{"compound": "MnRuRhSb", "space_group": "F-43m", "method": "r2SCAN", "manganese 3d occupation number per atom": 5.6, "Mn 3d-band center vs. EF (occupied states) [eV]": -3.11, "ruthenium 4d occupation number per atom": 7.7, "Ru 4d-band center vs. EF (occupied states) [eV]": -2.70, "rhodium 4d occupation number per atom": 8.5, "Rh 4d-band center vs. EF (occupied states) [eV]": -3.28}
{"compound": "LaScGe3", "space_group": "P63/mmc", "method": "r2SCAN", "germanium 4s occupation number per atom": 1.4, "Ge 4s-band center vs. EF (occupied states) [eV]": -8.35, "germanium 4p occupation number per atom": 2.8, "Ge 4p-band center vs. EF (occupied states) [eV]": -2.52}
{"compound": "LiTlNpCl₆", "space_group": "P3̄1c", "method": "r²SCAN+U", "chlorine 3p occupation number per atom": 5.4, "occupied Cl 3p band center relative to the valence band maximum [eV]": -1.74}
{"compound": "Hf6Zn7", "space_group": "R-3m", "method": "r2SCAN", "hafnium 5d occupation number per atom": 3.4, "Hf 5d-band center vs. EF (occupied states) [eV]": -1.58, "zinc 3d occupation number per atom": 9.9, "Zn 3d-band center vs. EF (occupied states) [eV]": -7.32}
{"compound": "TlGd(CO₃)₂", "space_group": "C2/c", "method": "r2SCAN", "gadolinium 4f occupation number per atom": 7.1, "occupied Gd 4f band center relative to the valence band maximum [eV]": -2.88, "carbon 2p occupation number per atom": 1.4, "occupied C 2p band center relative to the valence band maximum [eV]": -6.11, "oxygen 2p occupation number per atom": 4.7, "occupied O 2p band center relative to the valence band maximum [eV]": -3.21}
{"compound": "Rh₃Si₇", "space_group": "Im3̄m", "method": "r2SCAN", "rhodium 4d occupation number per atom": 8.3, "Rh 4d-band center vs. EF (occupied states) [eV]": -4.75, "silicon 3p occupation number per atom": 2.6, "Si 3p-band center vs. EF (occupied states) [eV]": -4.81}
{"compound": "YPdPt4", "space_group": "P-6m2", "method": "r2SCAN", "yttrium 4d occupation number per atom": 1.8, "Y 4d-band center vs. EF (occupied states) [eV]": -3.21, "palladium 4d occupation number per atom": 9.3, "Pd 4d-band center vs. EF (occupied states) [eV]": -3.07, "platinum 5d occupation number per atom": 8.9, "Pt 5d-band center vs. EF (occupied states) [eV]": -3.48}
{"compound": "Cs5BiH2", "space_group": "Cmcm", "method": "r²SCAN+rVV10", "cesium 5p occupation number per atom": 6.0, "occupied Cs 5p band center relative to the valence band maximum [eV]": -10.04, "bismuth 6s occupation number per atom": 1.8, "occupied Bi 6s band center relative to the valence band maximum [eV]": -8.87, "bismuth 6p occupation number per atom": 4.7, "occupied Bi 6p band center relative to the valence band maximum [eV]": -0.32}
{"compound": "Pb₃MgBr₈", "space_group": "R3̄m", "method": "r²SCAN+rVV10", "lead 6s occupation number per atom": 2.0, "occupied Pb 6s band center relative to the valence band maximum [eV]": -6.38, "lead 6p occupation number per atom": 1.4, "bromine 4p occupation number per atom": 5.5, "occupied Br 4p band center relative to the valence band maximum [eV]": -1.75}
{"compound": "Y₂Sc₅Ni₃", "space_group": "Cmc2₁", "method": "r2SCAN", "yttrium 4d occupation number per atom": 2.2, "Y 4d-band center vs. EF (occupied states) [eV]": -1.62, "scandium 3d occupation number per atom": 1.8, "Sc 3d-band center vs. EF (occupied states) [eV]": -1.37, "nickel 3d occupation number per atom": 8.9, "Ni 3d-band center vs. EF (occupied states) [eV]": -2.16}
{"compound": "C16H16BrNO2", "space_group": "P-1", "method": "r²SCAN+rVV10", "carbon 2p occupation number per atom": 2.7, "occupied C 2p band center relative to the valence band maximum [eV]": -5.50, "hydrogen 1s occupation number per atom": 0.7, "occupied H 1s band center relative to the valence band maximum [eV]": -5.83, "oxygen 2p occupation number per atom": 4.2, "occupied O 2p band center relative to the valence band maximum [eV]": -5.47}
{"compound": "ordered Cs₁.₅Na₀.₅AuAs", "space_group": "Pm", "method": "r²SCAN+rVV10", "cesium 5p occupation number per atom": 6.0, "occupied Cs 5p band center relative to the valence band maximum [eV]": -9.58, "gold 5d occupation number per atom": 9.7, "occupied Au 5d band center relative to the valence band maximum [eV]": -3.81, "arsenic 4s occupation number per atom": 1.8, "occupied As 4s band center relative to the valence band maximum [eV]": -9.97}